Within r2SCAN, a freestanding 1.83-nm-thick (110)-oriented thin film of AlTi (space group No. 123) (4-atom-cell indexing, 13 atomic planes, Al on both surfaces, at 300 K, current ∥ [1-10], decomposed by projection on atomic spheres) (remark: magnetic here, unlike the bulk, perhaps spuriously; functionals differ widely on its moments) is found to have a relative contribution of atomic layer 1 from the top (aluminum) to the ballistic conductance of 1.6 %, a relative contribution of atomic layer 2 from the top (titanium) to the ballistic conductance of 16.7 %, a relative contribution of atomic layer 3 from the top (aluminum) to the ballistic conductance of 0.9 %, a relative contribution of atomic layer 4 from the top (titanium) to the ballistic conductance of 12.9 %, a relative contribution of atomic layer 5 from the top (aluminum) to the ballistic conductance of 0.9 % and a relative contribution of atomic layer 6 from the top (titanium) to the ballistic conductance of 16.6 %.
A freestanding 1.24-nm-thick (111)-oriented thin film of TiSi2 (space group No. 70) (cell setting a shortest and c longest, 20 layers thick, Si termination top and bottom with the cut 0.28 Å above the next Si layer, ordered adsorbed H at 4.4 nm⁻² on the top side only, 300 K, current flowing along [1-10], decomposed by projecting onto atomic spheres) was studied in r2SCAN, where its relative contribution of atomic layer 6 from the top (silicon) to the ballistic conductance equals 1.0 %, its relative contribution of atomic layer 7 from the top (silicon) to the ballistic conductance equals 1.2 %, its relative contribution of atomic layer 8 from the top (silicon) to the ballistic conductance equals 1.3 %, its relative contribution of atomic layer 9 from the top (silicon) to the ballistic conductance equals 1.2 %, its relative contribution of atomic layer 10 from the top (titanium) to the ballistic conductance equals 11.5 % and its relative contribution of atomic layer 11 from the top (titanium) to the ballistic conductance equals 12.5 %.
Within r2SCAN, a free-standing 1.05 nm thick (0001) film of VSi2 (space group P6222) (5 atomic layers, 300 K, current along [11-20], by projection on atomic spheres) (remark: magnetic here, unlike the bulk, perhaps spuriously) is found to have a fraction of the ballistic conductance carried by layer 1 from the top (V/Si) of 18.6 %, a fraction of the ballistic conductance carried by layer 2 from the top (V/Si) of 21.7 %, a fraction of the ballistic conductance carried by layer 3 from the top (V/Si) of 21.5 %, a fraction of the ballistic conductance carried by layer 4 from the top (V/Si) of 16.4 % and a fraction of the ballistic conductance carried by layer 5 from the top (V/Si) of 21.7 %.
A free-standing 1.36 nm diameter [010] nanowire of TiSi (space group Pnma) (36 atoms per repeat, as Ti18Si18, 300 K, current along the wire, by projection on atomic spheres) was studied in r2SCAN (remark: magnetic here, unlike the bulk, perhaps spuriously; functionals differ widely on its moments; another spin state competes), where its relative contribution of under-coordinated atoms to the ballistic conductance equals 66.0 %.
Within r2SCAN, a freestanding 4.12-nm-thick (001)-oriented thin film of NbAs (space group No. 109) (28 atomic layers thick, inequivalent surfaces, Nb termination on top, 300 K, current along the high-conductivity in-plane <100> axis, atomic-sphere projection) (remark: magnetic here, unlike the bulk, perhaps spuriously; very sensitive to the Fermi level) is found to have a relative contribution of atomic layer 1 from the top (niobium) to the ballistic conductance of 18.3 %, a relative contribution of atomic layer 2 from the top (arsenic) to the ballistic conductance of 1.3 %, a relative contribution of atomic layer 3 from the top (niobium) to the ballistic conductance of 9.2 %, a relative contribution of atomic layer 4 from the top (arsenic) to the ballistic conductance of 0.9 %, a relative contribution of atomic layer 5 from the top (niobium) to the ballistic conductance of 6.6 % and a relative contribution of atomic layer 6 from the top (arsenic) to the ballistic conductance of 0.8 %.
A freestanding 2.91-nm-thick (10-10)-oriented thin film of Al3Cu2 (space group No. 164) (25 atomic planes, both outermost planes Al, [1-210] transport at 300 K, from projections onto atom-centered spheres) was studied in r2SCAN, where its relative contribution of atomic layer 13 from the top (aluminum) to the ballistic conductance equals 1.1 %.
Within r2SCAN, a freestanding 1.86-nm-thick (101)-oriented thin film of Al3Ru2 (space group No. 139) (atomic layers: 31, termination: Al on both faces, as-cut spacing to next Al layer: 0.58 Å, temperature: 300 K, transport direction: [010], projection: atomic spheres) is found to have a relative contribution of atomic layer 1 from the top (aluminum) to the ballistic conductance of 0.7 %, a relative contribution of atomic layer 2 from the top (aluminum) to the ballistic conductance of 1.5 %, a relative contribution of atomic layer 3 from the top (ruthenium) to the ballistic conductance of 13.2 %, a relative contribution of atomic layer 4 from the top (ruthenium) to the ballistic conductance of 5.6 %, a relative contribution of atomic layer 5 from the top (aluminum) to the ballistic conductance of 0.7 % and a relative contribution of atomic layer 6 from the top (aluminum) to the ballistic conductance of 0.4 %.
Within r2SCAN, a freestanding 0.73-nm-thick (001)-oriented thin film of ZrSi2 (space group No. 63) (decomposed using atomic-sphere projections, conduction along [100] at 300 K, film of 4 atomic planes) is found to have a fraction of the ballistic conductance carried by layer 1 from the top (Zr/Si) of 27.7 % and a fraction of the ballistic conductance carried by layer 2 from the top (Zr/Si) of 22.3 %.
A freestanding 2.84-nm-thick (10-10)-oriented thin film of Al3Ni2 (space group No. 164) (25 atomic planes, both outermost planes Al, [1-210] transport at 300 K, from projections onto atom-centered spheres) was studied in r2SCAN, where its relative contribution of atomic layer 13 from the top (aluminum) to the ballistic conductance equals 0.6 %.
A free-standing 3.14 nm thick (001) film of IrSi (space group Pnma) (40 atomic layers, both faces Si-terminated and cut 0.89 Å above the next Ir layer, 300 K, current along [010], by projection on atomic spheres) was studied in r2SCAN, where its relative contribution of atomic layer 7 from the top (iridium) to the ballistic conductance equals 4.5 %, its relative contribution of atomic layer 8 from the top (silicon) to the ballistic conductance equals 0.4 %, its relative contribution of atomic layer 9 from the top (silicon) to the ballistic conductance equals 0.3 %, its relative contribution of atomic layer 10 from the top (iridium) to the ballistic conductance equals 3.6 %, its relative contribution of atomic layer 11 from the top (iridium) to the ballistic conductance equals 4.0 % and its relative contribution of atomic layer 12 from the top (silicon) to the ballistic conductance equals 0.3 %.
A freestanding 2.35-nm-thick (112)-oriented thin film of HfAl3 (space group No. 139) (D0₂₂ structure, 10 atomic layers, 300 K, current along [11-1], by projection on atomic spheres) was studied in r2SCAN, where its fraction of the ballistic conductance carried by layer 1 from the top (Al/Hf) equals 16.0 %, its fraction of the ballistic conductance carried by layer 2 from the top (Al/Hf) equals 8.4 %, its fraction of the ballistic conductance carried by layer 3 from the top (Al/Hf) equals 8.1 %, its fraction of the ballistic conductance carried by layer 4 from the top (Al/Hf) equals 8.6 % and its fraction of the ballistic conductance carried by layer 5 from the top (Al/Hf) equals 8.9 %.
Within r2SCAN, a free-standing 3.11 nm thick (110) film of CuAl2 (space group I4/mcm) (29 atomic layers, both faces Al-terminated and cut 1.35 Å above the next Al layer, with 4.9 O atoms/nm² adsorbed in an ordered layer on the top face, 300 K, current along [001], by projection on atomic spheres) is found to have a relative contribution of atomic layer 6 from the top (aluminum) to the ballistic conductance of 1.6 %, a relative contribution of atomic layer 7 from the top (copper) to the ballistic conductance of 7.6 %, a relative contribution of atomic layer 8 from the top (aluminum) to the ballistic conductance of 1.5 %, a relative contribution of atomic layer 9 from the top (aluminum) to the ballistic conductance of 3.1 %, a relative contribution of atomic layer 10 from the top (aluminum) to the ballistic conductance of 1.5 % and a relative contribution of atomic layer 11 from the top (copper) to the ballistic conductance of 7.7 %.
A freestanding 1.13-nm-thick (111)-oriented thin film of Pt (space group No. 225) (5 layers of atoms, upper face decorated with ordered chlorine adatoms (7.5 nm⁻²), J ∥ [10-1], T = 300 K, decomposed by projected weight in spheres around the atoms) was studied in PBEsol (remark: the adsorbed atoms are so close that they probably repel and overlap), where its ballistic conductance fraction on the Cl adatoms equals 1.5 %, its G_layer/G_total (ballistic, layer 1 from the top) equals 16.0 %, its G_layer/G_total (ballistic, layer 2 from the top) equals 20.7 %, its G_layer/G_total (ballistic, layer 3 from the top) equals 20.7 %, its G_layer/G_total (ballistic, layer 4 from the top) equals 22.2 % and its G_layer/G_total (ballistic, layer 5 from the top) equals 18.8 %.
Within r2SCAN, a freestanding [010]-oriented nanowire, 1.36 nm in diameter, of PdSi (space group No. 62) (periodic Pd17Si17 cell of 34 atoms, current parallel to the wire at 300 K, weighted by atomic-sphere projections) is found to have a relative contribution of under-coordinated atoms to the ballistic conductance of 65.0 %.
Within r2SCAN, a freestanding 0.39-nm-thick (010)-oriented thin film of AlCu3 (space group No. 59) (with the a axis shorter than b, 3 atomic layers, both faces Al/Cu-terminated, 300 K, current along [100], by projection on atomic spheres) is found to have a fraction of the ballistic conductance carried by layer 1 from the top (Al/Cu) of 28.4 % and a relative contribution of atomic layer 2 from the top (copper) to the ballistic conductance of 43.3 %.
Within r2SCAN, a freestanding [001]-oriented nanowire, 0.92 nm in diameter, of HfSi2 (space group No. 63) (periodic Hf5Si10 cell of 15 atoms, current parallel to the wire at 300 K, weighted by atomic-sphere projections) (remark: partly reconstructed from the ideal cut; magnetic here, unlike the bulk, perhaps spuriously; very sensitive to the Fermi level) is found to have a relative contribution of under-coordinated atoms to the ballistic conductance of 88.0 %.